cubic CaZn₇O₁₂ (Im3̄) by DFT (r2SCAN) → mean atomic volume 10.3 Å³ per atom
cubic MgTaCu₄ (F4̄3m) by optB88-vdW → mean atomic volume 13.9 Å³ per atom
MnNi2Ga (P4/mmm) by DFT-PBEsol → mean atomic volume 11.7 Å³ per atom
BrI (Cmcm), -2% biaxial strain in the (001) plane by HSE06+D3 → mean atomic volume 40.9 Å³ per atom
tetragonal CaCrRh₂ (P4/mmm) by DFT-PBEsol → mean atomic volume 15.8 Å³ per atom
tetragonal MnPt₁₄Sn (P4/mmm) by DFT (r2SCAN) → mean atomic volume 15.5 Å³ per atom
NaLu2NbO6 (R3), R3 order with 100% unlike pairs by DFT (r2SCAN) → mean atomic volume 13.2 Å³ per atom
monoclinic Hf₄Pt₃Au (Pm) by DFT-PBEsol → mean atomic volume 18.6 Å³ per atom